According to ωB97X-D3(BJ), the product complex of the gas-phase protolysis YCp3 + HCl → YCp2Cl + CpH (singlet state) has a S − S(separated reactants) at 298 K and 1 bar of -111.6 J/(mol K) and a Hirshfeld charge of the first reactant fragment of 0.29 e.

According to r²SCAN, Li on Mg's site next to N on O's site in MgO [Fm-3m] (in its lowest form at each charge) (remark: the supercell may bias an open shell's anisotropy; not checked against measurements) has a (dE_f/dε_∥)_min over orientations, (001) biaxial strain, tension positive, q = +3, EF = E_VBM of -239 meV/%, an upper bound over defect orientations of the formation energy change per unit tensile biaxial strain in the (001) plane, charge +3, Fermi level at VBM of -218 meV/%, a strain sensitivity of the defect formation energy under [110] uniaxial tensile stress, signed minimum over orientations (q = +3, Fermi level at VBM) of -182 meV/% and a maximum strain derivative of the defect formation energy over orientations, uniaxial tension along [110], charge state +3, Fermi level at the VBM of -45 meV/%.

According to HSE06-D3//r²SCAN+rVV10, ethyl alcohol adsorbed on bare GaSb(110) (0.63 intact molecules per nm²) (remark: the same calculation in r2SCAN+rVV10 missed its lab check) has an adsorption energy (negative if bound) of -0.98 eV.

According to TASK on r²SCAN+rVV10 geometries, N-doped HfS2 (P3̅m1), 1.04% N_S, 3.1×10²⁰ cm⁻³ (bulk layered structure, periodically repeated neutral impurities, r2SCAN+rVV10 lattice of the pure host, spin-orbit coupling not included) (remark: the same calculation in HSE06 missed its lab check) has a theoretical energy gap change of the dopant-free host with an equal number of holes in a homogeneous neutralizing background of 0.013 eV, a hole optical effective mass (undoped host, same hole concentration, jellium background) of 0.903 m_e and an unscreened plasma energy of the pristine host with as many holes and a uniform compensating background charge of 0.689 eV.

According to r²SCAN ΔSCF on r²SCAN+rVV10 geometries, a Zn atom (in HOZn; bonded to O, and to 2 O of the surface) of the adsorbed product of the step O-ZnMe* + H2O → O-Zn(OH)* + CH4 (earlier: ZnMe2 binds at O-H and loses Me as CH4) on (0001)-oriented wurtzite-phase ZnO, surface-hydroxylated to 5.6 bridging OH groups/nm² (adsorbed at a surface density of 0.92 × 10¹⁴ per cm²) (remark: not checked against measurements; the slab has an unscreened polarization field; the product may have lower forms) has a core-level Zn 2p3/2 binding-energy shift (relative to Zn bonded to 2 C in gaseous ZnMe2) of -3.55 eV, an initial-state part of the Zn 2p3/2 shift (relative to Zn bonded to 2 C in gaseous ZnMe2) of -2.37 eV and a final-state (screening) part of the Zn 2p3/2 shift (relative to Zn bonded to 2 C in gaseous ZnMe2) of -1.18 eV.

At the B3LYP-D4/C-PCM level, transition state 2 of the aqueous-phase SiF3-NHBH2 + HF reaction (Si–N scission, cluster model of SiBN) (3 further explicit waters, etchant at 1 mol/L, associative path; at this point: 2 H transfers) shows a Si–N(leaving group) distance of 1.831 angstrom and a magnitude of the imaginary vibrational frequency of 369 1/cm.

According to r²SCAN ΔSCF, Sb_Al in rhombohedral perovskite LaAlO3 (charge +2, atom: O with 1 Al at 1.93 Å, 1 Sb at 1.95 Å and 4 La at 2.54 to 3.04 Å, 1.9 Å from the defect) (remark: such values missed their lab check) has a ΔEB(O 1s) relative to the perfect crystal of 1.18 eV, an initial-state component of the oxygen 1s XPS chemical shift, referenced to the defect-free host of 1.27 eV and a final-state term of the O 1s CLS (referenced to the defect-free bulk) of -0.09 eV.

According to HISS, interstitial O near the interface of Al2O3 on 4H-SiC(0001) (0.4 Å into the amorphous Al2O3 from interface 2, the C face, (000-1), of 4H-SiC against Al2O3, bonded to 1 C + 2 Si at charge +2, bonded to 1 Al + 1 C at charge -2, Fermi level at the VBM of 4H-SiC, against O2 molecules) (remark: one site in one model; includes a wider rearrangement of the stack; involves a charge that breaks a bond of the interface's own; not converged with the cell's size; not checked against measurements) has a formation energy, charge state -1 of -0.13 eV and a formation energy, charge state -2 of 0.39 eV.